First-principles data

Compound & Case & Functional & Remark & Energy change on moving the solute from its most stable bulk Cu site to the most stable segregation site (negative if bound) [eV] \\
\hline
Ti-decorated Σ3(111)/[1-10] coherent twin GB in fcc-Cu & 1.51 solutes per nm² of boundary & r²SCAN & this method missed its lab check; the solute's site lies off the boundary plane & 0.01 \\